{"formula": "Sr2Cu(101) surface", "sg": "I4/mcm, No. 140", "case": "film 12.9 angstroms in thickness", "xc": "DFT-PBEsol", "density of states within about 0.2 eV of the Fermi level [states/eV per atom]": 0.742}
{"formula": "Zr4Co4AlGa", "sg": "C2/m, No. 12", "xc": "DFT-r2SCAN", "volume [Å³ per atom]": 15.7}
{"formula": "Ge2CSn3Si2", "sg": "Cm, No. 8", "xc": "r²SCAN+rVV10", "remark": "doubtful: it includes the strain energy of another functional's geometry", "energy of formation [eV per atom]": 0.28}
{"formula": "BeO", "sg": "P63/m", "case": "neutral Be vacancy, 36-atom cell, Be-rich", "xc": "PET-OMat-S (machine-learned potential)", "defect formation energy [eV]": 8.40}